CsCl-type CaPd: calculated and measured properties

### Lattice constant a
| source | value | notes |
|---|---|---|
| PBEsol | 3.47 Å | calculated |
| PBE | 3.537 Å | calculated |
| r2SCAN | 3.506 Å | calculated |
| lab | 3.518 Å | cP2 |